Simulation summary

- Cd3O2Cl2 (space group P21/c): HSE unit-cell parameter a 6.482 Å, unit cell dimension b 6.758 Å, cell parameter along the c axis 6.705 Å, density 5.539 g/cm^3, ⟨d$_{NN}$⟩ 2.314 Å, interaxial angle β in the conventional cell 116.0 degrees